DFT results

Q: What does B2GP-PLYP-D3(BJ)//ωB97X-D3(BJ) give for the gas-phase dissociative ionization e⁻ + cod → C8H11⁺ (SMILES [CH]1/C=C\CC/C=C\C1) + H + 2 e⁻ (parent molecule: 1,5-cyclooctadiene) (remark: this method's mean absolute error is over its lab check's limit)?
A: The thermodynamic threshold energy at 0 K is 10.27 eV.

Q: What does one-shot HSE06 on r²SCAN+rVV10 orbitals and geometries give for an m-Hf0.5Zr0.5O2 (-101) slab in vacuum (P21/c, 8 cation layers) (interleaved Hf and Zr planes, top and bottom surfaces each with 1 NH3 adsorbed per 35 Å² cell) (remark: not checked against measurements; sensitive to the arrangement of H)?
A: The ionization energy shift with respect to the bare film (referenced to the bulk band edge, average of both faces) is -2.22 eV.

Task: estimate the LDA on r²SCAN+rVV10 geometries result for a wurtzite-phase Al0.67Sc0.33N (0001) layer between two grounded Ti-terminated TiN (111) contacts (8 cation planes thick, ordered alloy with zigzag chains of the rarer cation, rock-salt TiN strained to fit the film, abrupt single-domain model, with 2/3 N added for each outermost cation at its top interface, polarized away from the top interface) (remark: not checked against measurements; the electrode is strained by up to 5.6%; an electrode reconstructed).
Answer: internal electric field along the film normal (positive along the polarization) -1.5 MV/cm

Q: What does DFT (LDA) give for polar orthorhombic (Pca21) HfO2 with Ba on 6.25% of the cation sites and compensating vacancies on 3.12% of the O sites (fully relaxed (zero stress), one Hf30Ba2O62 SQS realization, single ferroelectric domain, Voigt axes 1 ∥ long lattice vector and 3 ∥ P counted from fluorite) (remark: not checked against measurements)?
A: The stiffness coefficient C11 is 380 GPa, the stiffness coefficient C22 is 339 GPa, the stiffness coefficient C33 is 347 GPa, the stiffness coefficient C23 is 114 GPa, the stiffness coefficient C13 is 119 GPa and the stiffness coefficient C12 is 144 GPa.